{"compound": "Hg2Ag3", "space_group": "C2/m", "method": "WC", "electronic DOS in a window of about ±0.2 eV centered on the Fermi energy [states/eV per atom]": 0.262}
{"compound": "Mg2Pd3Sb", "space_group": "#164", "method": "r2SCAN+D3(BJ)-ATM", "electronic DOS in a window of about ±0.2 eV centered on the Fermi energy [states/eV per atom]": 0.345}
{"compound": "CaGa2Si2", "space_group": "#194", "system": "in the CaAl2Si2 lattice", "method": "LDA", "remark": "doubtful", "electronic DOS in a window of about ±0.2 eV centered on the Fermi energy [states/eV per atom]": 0.251}
{"compound": "Ca3La2", "space_group": "#166", "system": "P = 8 GPa", "method": "GGA-PBEsol", "electronic DOS in a window of about ±0.2 eV centered on the Fermi energy [states/eV per atom]": 1.341}
{"compound": "ZrNbV4", "space_group": "#216", "system": "+1% axial strain along [111] at fixed cross-section", "method": "HSE", "electronic DOS in a window of about ±0.2 eV centered on the Fermi energy [states/eV per atom]": 1.459, "strain energy Es [meV per atom]": 0.662, "applied uniaxial stress (σ > 0 for tension) [GPa]": 1.240}
{"compound": "In2Al2N3Sb", "space_group": "Cm", "method": "r²SCAN", "electronic DOS in a window of about ±0.2 eV centered on the Fermi energy [states/eV per atom]": 0.180}
{"compound": "TaWRu3Co3", "space_group": "#99", "method": "WC", "electronic DOS in a window of about ±0.2 eV centered on the Fermi energy [states/eV per atom]": 0.888}
{"compound": "Sn3Si7", "space_group": "#119", "system": "under biaxial strain of -0.5% in the (001) plane", "method": "GGA-PBEsol", "electronic DOS in a window of about ±0.2 eV centered on the Fermi energy [states/eV per atom]": 0.153, "strain energy Es [meV per atom]": 0.474, "direction-averaged in-plane stress σip (positive for tension) [GPa]": -0.584}